DFT results

Crystal; Space group; System; Functional; d_min(Sb–N), q = -2 [Å]; off-centre displacement of the Sb atom at charge -2 [Å]
Al7BN8; Cm, #8; Sb_B center, chemically ordered alloy; r²SCAN; 2.14; 0.24